{"compound": "monoclinic hafnium oxide", "system": "(Nᵢ + Sn_{Hf}) complex, charge 0, spin 1/2, about C1 symmetry, nucleus: O with 1 N at 1.32 Å and 2 Hf at 2.15 to 2.48 Å, part of the defect, 1.32 Å from the atom with the most spin", "method": "r2SCAN on HSE06 geometries", "remark": "in a test radical the isotropic part was over 25% off the all-electron value", "¹⁷O isotropic hyperfine coupling constant [MHz]": -51.9, "anisotropic ¹⁷O hyperfine coupling constant b (A∥ = a + 2b) [MHz]": -62.9}
{"compound": "α-alumina", "system": "(Zr_{Al} + Zr_{Al}) complex, charge +1, spin 1/2, about D3 symmetry, nucleus: O with 3 Al at 1.85 to 2.00 Å and 1 Zr at 2.02 Å, 2.02 Å from the atom with the most spin, mean of 6 alike", "method": "r2SCAN on HSE06 geometries", "remark": "in a test radical the isotropic part was over 25% off the all-electron value", "¹⁷O isotropic hyperfine coupling constant [MHz]": -3.11, "anisotropic ¹⁷O hyperfine coupling constant b (A∥ = a + 2b) [MHz]": -2.02}